Computed values

Crystal; Symmetry; Theory; Result
Li3LaBi2Te2O12; I41/acd; r2SCAN; net magnetic moment 0.00 μB per atom
Ca2HBr2F; P-4m2; r2SCAN; "density 3.52 g/cm³; energy above competing phases 7 meV/atom; cohesive energy 4.08 eV/atom"
Ti2MgSc2Li2B12; R3m; r2SCAN; volume 9.9 Å³ per atom
SnAl4K2Te8; C2; HSE06; computed band gap 2.16 eV